Relaxed structures from a DFT study of B on Si's site at the C core of the 30° Shockley partial in SiC (F-43m)

They can include metastable forms and reference structures, such as a clean host or a free molecule. Learned potentials proposed many of the starting structures, and made any amorphous part.

The defect in the dipole's cell (BC288Si287, net moment 1 μB), relaxed in r2SCAN:
576
Lattice="16.4965 -15.1155 0.7512 15.6266 15.1155 -0.6638 0 0 12.3218" pbc="T T T"
C 9.608 7.226 -0.273
Si 20.338 5.355 -0.163
C 20.322 7.228 -0.17
Si 11.404 7.851 -0.191
Si 22.092 7.871 -0.229
C 11.423 9.751 -0.173
C 16.852 2.197 -0.051
Si 13.267 2.822 -0.091
Si 18.612 2.834 -0.074
C 13.222 4.709 -0.142
C 18.572 4.715 -0.121
Si 15.002 5.337 -0.121
C 14.988 7.224 -0.133
Si 16.77 7.854 -0.128
C 16.776 9.738 -0.105
Si 13.223 10.37 -0.111
Si 18.559 10.368 -0.126
C 18.586 12.248 -0.076
Si 11.654 0.294 0.036
Si 16.931 0.311 0.035
C 13.268 12.264 -0.045
Si 15.074 12.897 -0.024
C 9.965 -0.367 0.104
Si 9.934 -2.257 0.204
Si 20.628 -2.192 0.186
C 22.52 -5.336 0.32
Si 8.238 -4.774 0.346
C 8.206 -2.958 0.269
C 24.32 -2.763 0.338
Si 24.314 -4.69 0.391
C 6.462 -5.393 0.455
Si 4.745 -2.24 0.526
Si 26.149 -2.177 0.647
C 4.736 -0.342 0.655
Si 3.056 0.313 0.738
C 31.678 -0.321 0.835
C 26.296 -0.282 0.937
Si 29.928 0.321 0.888
C 3.239 2.207 0.91
Si 5.067 2.804 0.97
Si 26.523 2.905 1.136
C 5.1 4.705 1.056
C 7.36 -0.514 1.244
C 26.544 4.771 1.167
Si 6.906 5.31 1.188
Si 8.709 7.866 1.241
C 8.785 2.141 1.317
C 24.751 2.349 1.257
C 10.525 4.699 1.328
Si 22.992 5.397 1.29
C 22.983 7.258 1.295
Si 10.562 2.803 1.383
Si 21.265 2.853 1.41
C 15.903 4.71 1.428
C 21.235 4.731 1.368
Si 12.312 5.331 1.381
Si 17.676 5.342 1.419
C 12.304 7.226 1.363
C 17.658 7.223 1.408
Si 14.094 7.851 1.404
Si 19.433 7.855 1.38
C 14.107 9.743 1.429
C 19.431 9.731 1.4
Si 15.898 10.37 1.444
C 23.089 -0.309 1.505
C 14.179 2.194 1.474
C 19.514 2.205 1.471
Si 15.947 2.825 1.476
C 15.939 12.261 1.504
Si 17.735 12.893 1.489
C 12.519 -0.325 1.616
C 17.844 -0.318 1.589
Si 8.987 0.257 1.555
Si 14.272 0.308 1.583
Si 19.594 0.321 1.561
Si 24.726 0.532 1.587
C 14.399 -12.901 1.686
Si 16.189 -12.272 1.667
C 16.231 -10.382 1.728
Si 18.02 -9.757 1.741
Si 16.216 -4.719 1.738
C 16.171 -2.834 1.689
Si 12.589 -2.21 1.698
Si 17.937 -2.204 1.687
Si 12.691 -9.73 1.777
C 12.689 -7.854 1.795
C 18.032 -7.865 1.764
Si 14.464 -7.228 1.764
Si 19.82 -7.242 1.8
C 14.444 -5.346 1.751
C 19.811 -5.348 1.782
Si 10.877 -4.726 1.81
Si 21.596 -4.717 1.832
C 10.833 -2.85 1.765
C 21.557 -2.824 1.768
Si 7.358 -2.31 1.804
Si 23.333 -2.164 1.792
C 23.416 -7.889 1.919
Si 9.13 -7.229 1.89
C 9.114 -5.362 1.897
C 25.22 -5.332 1.965
Si 5.579 -4.759 2.006
C 5.589 -2.895 2.041
Si 27.027 -4.729 2.108
Si 5.805 0.259 2.102
C 27.066 -2.831 2.18
Si 28.888 -2.216 2.256
C 2.19 -0.326 2.272
Si 0.447 0.314 2.32
C 29.028 -0.32 2.406
Si 27.301 0.33 2.493
C 5.991 2.147 2.505
C 27.378 2.229 2.64
Si 25.66 5.398 2.729
Si 7.817 2.737 2.779
Si 23.888 2.956 2.828
C 7.814 4.661 2.766
C 23.877 4.803 2.817
Si 9.606 5.315 2.841
C 9.609 7.227 2.808
C 22.164 2.226 2.948
C 13.219 4.707 2.939
Si 20.341 5.355 2.916
C 14.987 7.224 2.948
C 20.324 7.231 2.91
Si 11.404 7.852 2.89
Si 22.094 7.873 2.853
C 11.422 9.751 2.909
C 11.482 2.183 2.967
C 16.856 2.197 3.029
Si 13.262 2.817 2.992
Si 18.615 2.834 3.005
C 18.574 4.716 2.959
Si 15.001 5.336 2.96
Si 16.77 7.853 2.952
C 16.778 9.741 2.976
Si 13.22 10.37 2.971
Si 18.562 10.369 2.956
C 13.263 12.264 3.04
C 18.602 12.259 3.007
C 15.191 -0.32 3.13
C 20.489 -0.31 3.129
Si 11.576 0.299 3.13
Si 16.942 0.312 3.115
Si 22.221 0.337 3.054
Si 15.066 12.897 3.059
C 17.06 -12.904 3.196
Si 13.532 -12.26 3.247
Si 18.861 -12.279 3.208
C 13.503 -2.838 3.24
Si 15.263 -2.206 3.215
C 9.785 -0.343 3.21
C 13.567 -10.373 3.3
C 18.906 -10.385 3.281
Si 20.705 -9.77 3.336
Si 15.349 -9.747 3.278
C 15.354 -7.86 3.3
Si 11.799 -7.227 3.347
Si 17.136 -7.235 3.301
C 11.781 -5.353 3.337
C 17.12 -5.346 3.288
Si 13.546 -4.719 3.291
Si 18.9 -4.722 3.305
C 18.854 -2.833 3.252
Si 9.933 -2.22 3.306
Si 20.626 -2.197 3.269
C 10.028 -7.857 3.406
C 20.722 -7.868 3.354
Si 22.517 -7.245 3.431
C 22.522 -5.331 3.399
Si 8.215 -4.725 3.449
C 8.173 -2.817 3.443
C 24.331 -2.749 3.413
C 6.455 -5.374 3.535
Si 24.318 -4.683 3.468
Si 4.775 -2.245 3.621
Si 26.181 -2.189 3.723
C 4.948 -0.351 3.712
Si 3.152 0.299 3.802
C 31.657 -0.322 3.924
C 26.42 -0.316 4.033
Si 29.915 0.32 3.977
Si 24.777 0.531 3.966
C 3.261 2.197 3.985
Si 5.077 2.803 4.045
C 5.105 4.706 4.13
Si 26.541 2.912 4.216
C 26.55 4.777 4.248
C 24.784 2.344 4.345
Si 6.907 5.312 4.266
Si 8.709 7.868 4.321
C 8.751 2.125 4.416
C 10.518 4.691 4.411
C 21.235 4.731 4.45
Si 22.992 5.398 4.375
C 12.303 7.222 4.444
C 22.983 7.258 4.378
Si 10.55 2.792 4.472
Si 21.265 2.854 4.489
C 15.904 4.711 4.508
Si 12.309 5.327 4.462
Si 17.676 5.341 4.499
C 17.657 7.223 4.489
Si 14.093 7.849 4.484
Si 19.432 7.853 4.462
C 14.107 9.741 4.508
C 19.429 9.729 4.484
Si 15.897 10.369 4.525
C 23.205 -0.271 4.616
Si 14.279 0.308 4.646
Si 19.592 0.322 4.65
C 14.182 2.195 4.552
C 19.514 2.206 4.553
Si 15.95 2.826 4.555
C 15.938 12.26 4.581
Si 17.73 12.895 4.568
Si 16.185 -12.269 4.748
C 12.53 -0.327 4.665
C 17.843 -0.318 4.676
C 14.396 -12.9 4.768
C 16.23 -10.379 4.809
Si 18.019 -9.752 4.821
C 18.032 -7.861 4.845
Si 14.465 -7.226 4.845
C 14.444 -5.344 4.834
Si 16.217 -4.718 4.82
C 10.851 -2.855 4.833
C 16.169 -2.833 4.771
C 21.575 -2.81 4.847
Si 12.602 -2.212 4.771
Si 17.937 -2.204 4.769
Si 8.926 0.256 4.82
Si 12.695 -9.726 4.858
C 12.691 -7.85 4.877
Si 19.822 -7.238 4.881
C 19.816 -5.342 4.863
Si 10.884 -4.732 4.881
Si 21.604 -4.709 4.911
Si 23.363 -2.147 4.877
C 23.417 -7.888 4.998
Si 9.134 -7.239 4.958
C 9.122 -5.377 4.955
C 25.22 -5.331 5.045
Si 5.576 -4.766 5.103
Si 7.338 -2.298 5.107
Si 27.027 -4.732 5.193
C 5.577 -2.901 5.152
C 27.064 -2.835 5.272
Si 28.886 -2.212 5.344
C 2.203 -0.324 5.319
Si 0.455 0.315 5.379
Si 5.722 0.286 5.366
C 29.013 -0.315 5.509
Si 27.272 0.344 5.578
C 5.956 2.176 5.602
C 7.34 -0.491 5.686
C 27.383 2.233 5.724
C 7.808 4.671 5.848
Si 25.658 5.401 5.809
Si 7.798 2.753 5.872
Si 23.894 2.918 5.891
C 23.884 4.78 5.895
Si 9.604 5.317 5.923
C 9.609 7.228 5.888
Si 22.092 7.866 5.936
C 11.499 2.185 6.045
C 22.165 2.232 6.027
C 13.223 4.711 6.019
C 18.572 4.715 6.04
Si 15.002 5.338 6.04
Si 20.338 5.353 5.997
C 14.987 7.225 6.029
C 20.322 7.227 5.991
Si 11.405 7.85 5.971
Si 16.769 7.852 6.034
C 11.425 9.749 5.99
Si 18.554 10.364 6.04
Si 22.262 0.358 6.115
C 16.853 2.197 6.11
Si 13.27 2.824 6.071
Si 18.613 2.834 6.086
C 16.774 9.738 6.057
Si 13.224 10.369 6.052
C 18.574 12.248 6.091
C 13.271 12.263 6.121
Si 15.077 12.897 6.142
C 15.175 -0.319 6.213
C 20.519 -0.304 6.201
Si 11.664 0.298 6.201
Si 16.934 0.312 6.196
C 17.063 -12.904 6.271
Si 13.537 -12.26 6.33
Si 18.864 -12.278 6.284
C 13.497 -2.834 6.327
C 18.861 -2.829 6.331
Si 15.259 -2.204 6.298
Si 20.635 -2.192 6.345
C 9.973 -0.363 6.274
C 13.569 -10.373 6.381
C 18.908 -10.385 6.357
Si 20.706 -9.772 6.415
Si 15.35 -9.746 6.359
C 15.356 -7.859 6.381
C 20.723 -7.87 6.434
Si 11.796 -7.223 6.429
Si 17.137 -7.233 6.381
C 11.774 -5.347 6.422
C 17.123 -5.345 6.368
Si 13.542 -4.717 6.374
Si 18.903 -4.719 6.385
Si 9.983 -2.254 6.394
C 10.021 -7.847 6.491
Si 22.517 -7.247 6.512
C 22.521 -5.334 6.48
Si 8.252 -4.806 6.535
Si 24.315 -4.69 6.549
C 8.27 -2.989 6.535
C 24.323 -2.76 6.499
C 6.463 -5.391 6.616
Si 4.716 -2.235 6.716
Si 26.154 -2.19 6.799
C 4.737 -0.338 6.818
Si 3.052 0.316 6.904
C 31.683 -0.321 7.002
Si 29.935 0.32 7.05
C 26.313 -0.29 7.084
C 3.237 2.209 7.072
Si 5.061 2.815 7.135
C 5.099 4.711 7.219
Si 26.541 2.908 7.289
C 26.547 4.77 7.326
C 7.368 -0.504 7.423
C 24.766 2.338 7.426
Si 6.905 5.312 7.352
Si 8.709 7.866 7.403
C 8.785 2.144 7.477
Si 10.563 2.805 7.546
C 10.525 4.7 7.489
C 21.235 4.732 7.53
Si 12.313 5.332 7.543
Si 22.993 5.396 7.45
C 12.305 7.226 7.525
C 22.984 7.257 7.459
Si 19.434 7.857 7.543
Si 24.757 0.529 7.611
C 14.18 2.195 7.635
C 19.516 2.206 7.632
Si 15.948 2.826 7.637
Si 21.263 2.856 7.568
C 15.903 4.711 7.589
Si 17.676 5.343 7.58
C 17.659 7.225 7.569
Si 14.095 7.851 7.566
C 14.109 9.743 7.591
C 19.434 9.733 7.561
Si 15.9 10.37 7.609
C 17.849 -0.317 7.75
C 23.133 -0.299 7.704
Si 9 0.263 7.733
Si 14.275 0.308 7.745
Si 19.6 0.323 7.722
C 15.943 12.261 7.671
Si 17.741 12.894 7.666
C 14.403 -12.901 7.848
Si 16.192 -12.271 7.829
C 16.173 -2.833 7.85
Si 17.941 -2.203 7.848
C 12.524 -0.325 7.779
C 16.232 -10.381 7.889
Si 18.021 -9.756 7.902
Si 12.695 -9.729 7.936
C 18.033 -7.863 7.925
Si 14.465 -7.227 7.924
C 14.446 -5.345 7.912
C 19.813 -5.346 7.944
Si 16.218 -4.718 7.899
C 10.846 -2.851 7.948
C 21.565 -2.819 7.93
Si 12.597 -2.21 7.87
C 12.69 -7.853 7.956
Si 19.821 -7.242 7.962
Si 10.879 -4.727 7.979
Si 21.599 -4.716 7.992
Si 23.346 -2.175 7.963
C 23.416 -7.888 8.081
Si 9.132 -7.23 8.062
C 9.119 -5.369 8.079
C 25.22 -5.333 8.126
Si 7.369 -2.302 8.054
Si 5.582 -4.756 8.177
C 5.594 -2.891 8.202
Si 27.027 -4.733 8.269
C 27.064 -2.832 8.341
Si 5.801 0.267 8.277
Si 28.887 -2.219 8.418
C 2.191 -0.326 8.437
Si 0.448 0.314 8.485
C 29.02 -0.321 8.567
Si 27.301 0.342 8.646
C 5.989 2.151 8.663
C 27.382 2.232 8.801
Si 7.817 2.734 8.945
C 7.813 4.66 8.928
Si 25.662 5.395 8.89
Si 23.878 2.95 8.987
C 23.88 4.793 8.977
Si 9.606 5.313 9.003
C 9.608 7.226 8.969
Si 22.095 7.883 9.016
C 11.481 2.181 9.128
C 22.159 2.23 9.11
C 13.219 4.706 9.1
C 18.574 4.718 9.119
Si 15.001 5.337 9.122
Si 20.34 5.359 9.078
C 14.989 7.225 9.109
C 20.325 7.234 9.071
Si 11.404 7.851 9.052
Si 16.773 7.856 9.115
C 16.784 9.743 9.138
C 11.421 9.752 9.071
Si 13.22 10.37 9.133
Si 18.572 10.375 9.123
Si 22.217 0.35 9.223
C 16.856 2.198 9.188
Si 13.261 2.816 9.153
Si 18.614 2.836 9.165
C 13.261 12.265 9.202
C 18.629 12.262 9.177
Si 15.066 12.896 9.222
C 15.191 -0.32 9.29
C 20.495 -0.31 9.29
Si 11.575 0.295 9.293
Si 16.941 0.313 9.274
C 17.06 -12.904 9.359
Si 13.539 -12.258 9.408
Si 18.861 -12.279 9.373
C 18.906 -10.385 9.443
Si 15.35 -9.746 9.439
C 17.121 -5.346 9.449
C 13.509 -2.839 9.406
C 18.857 -2.832 9.413
Si 15.266 -2.206 9.378
Si 20.629 -2.198 9.431
C 9.792 -0.347 9.37
C 13.568 -10.373 9.461
Si 20.705 -9.771 9.501
C 15.355 -7.859 9.461
C 20.722 -7.869 9.517
Si 11.8 -7.228 9.509
Si 17.136 -7.234 9.462
C 11.784 -5.356 9.501
Si 13.547 -4.72 9.454
Si 18.901 -4.721 9.467
Si 9.901 -2.227 9.492
C 10.031 -7.863 9.57
Si 22.516 -7.247 9.594
C 22.521 -5.333 9.562
Si 8.206 -4.683 9.635
Si 24.316 -4.692 9.631
C 24.327 -2.758 9.579
C 6.458 -5.369 9.699
C 8.139 -2.787 9.698
Si 4.828 -2.243 9.817
Si 26.168 -2.201 9.878
C 4.946 -0.347 9.87
Si 3.157 0.297 9.966
C 31.651 -0.322 10.085
Si 29.909 0.322 10.139
C 3.262 2.195 10.147
C 26.374 -0.31 10.162
Si 5.081 2.792 10.213
Si 24.752 0.529 10.261
C 5.106 4.699 10.294
Si 26.545 2.912 10.375
C 26.548 4.772 10.409
Si 6.907 5.309 10.429
C 24.777 2.334 10.502
Si 22.99 5.399 10.535
C 22.983 7.258 10.536
Si 8.708 7.865 10.483
C 8.743 2.104 10.576
Si 10.541 2.779 10.633
C 10.515 4.685 10.572
C 21.233 4.733 10.609
Si 12.307 5.324 10.623
C 12.302 7.221 10.605
C 17.662 7.228 10.65
Si 14.093 7.849 10.645
Si 19.439 7.865 10.623
C 19.444 9.743 10.646
C 14.182 2.195 10.712
C 19.51 2.206 10.712
Si 15.949 2.826 10.716
Si 21.257 2.857 10.654
C 15.905 4.712 10.669
Si 17.678 5.345 10.66
C 14.108 9.741 10.669
Si 15.9 10.37 10.685
C 15.941 12.26 10.741
Si 17.739 12.894 10.727
C 12.53 -0.329 10.826
C 17.838 -0.318 10.833
C 23.19 -0.278 10.785
Si 14.277 0.308 10.806
Si 19.584 0.323 10.811
C 14.394 -12.9 10.93
Si 16.185 -12.269 10.91
C 16.17 -2.834 10.933
Si 12.597 -2.214 10.933
Si 17.936 -2.204 10.93
C 16.229 -10.38 10.97
Si 18.018 -9.753 10.983
Si 12.695 -9.728 11.019
C 12.691 -7.853 11.039
C 18.032 -7.861 11.006
Si 14.465 -7.228 11.007
Si 19.821 -7.24 11.043
C 14.445 -5.346 10.995
C 19.814 -5.343 11.024
Si 10.88 -4.731 11.043
Si 16.217 -4.719 10.981
C 10.852 -2.858 10.995
C 21.573 -2.811 11.011
Si 23.36 -2.16 11.048
Si 8.892 0.205 10.973
Si 9.132 -7.235 11.118
C 9.123 -5.38 11.115
Si 21.602 -4.712 11.074
C 23.416 -7.89 11.16
C 25.219 -5.333 11.208
Si 5.601 -4.722 11.266
C 5.696 -2.861 11.324
B 7.319 -2.3 11.342
Si 27.024 -4.73 11.354
C 27.056 -2.826 11.431
Si 28.878 -2.212 11.503
C 2.201 -0.324 11.479
Si 5.748 0.243 11.521
Si 0.455 0.314 11.539
C 28.99 -0.314 11.662
C 7.33 -0.621 11.788
Si 27.248 0.352 11.759
C 5.967 2.152 11.765
C 27.374 2.236 11.887
Si 7.799 2.743 12.03
C 7.808 4.665 12.009
Si 25.655 5.399 11.972
Si 23.881 2.919 12.067
C 23.879 4.781 12.051
Si 9.603 5.314 12.083
C 11.497 2.182 12.206
C 22.155 2.227 12.184
Si 22.24 0.349 12.291
C 17.063 -12.905 12.432
Si 18.865 -12.28 12.445
C 15.173 -0.32 12.373
C 20.498 -0.305 12.354
Si 13.532 -12.26 12.492
C 13.566 -10.374 12.543
C 18.907 -10.386 12.518
Si 15.349 -9.747 12.521
C 15.355 -7.86 12.542
Si 17.136 -7.235 12.543
C 17.121 -5.347 12.529
Si 13.542 -4.718 12.534
Si 18.901 -4.721 12.547
C 13.497 -2.835 12.486
C 18.856 -2.831 12.491
Si 15.258 -2.205 12.458
Si 20.707 -9.775 12.576
C 20.722 -7.873 12.595
C 10.021 -7.849 12.649
Si 11.795 -7.224 12.59
C 11.775 -5.349 12.581
Si 22.516 -7.249 12.673
